DFT results

## TaF(OH)⁺ formation from gaseous TaF2(OH)⁺ by neutral loss of F
ωB97M-V//ωB97X-D3(BJ) results
remark: not checked against measurements
D(0 K): 6.46 eV

## initially bare bixbyite Y2O3(111), after replacing 3.1 O per nm² by 2 Cl each, reaction O(surface) + Cl2(g) → 2 Cl(surface) + 1/2 O2(g), 1.94 nm² cell
r2SCAN+rVV10 results
remark: not checked against measurements; a rebuilt layer, which a real surface needn't reach
average reaction energy from zero to this coverage: -2.70 eV